Computed values

We ran HSE06 on rhombohedral CaYTeSe (R3m) and found that its calculated E_gap is 0.00 eV. We ran HSE06 on trigonal MgLaZn2Ge2 (P-3m1) and found that its calculated E_gap is 0.00 eV.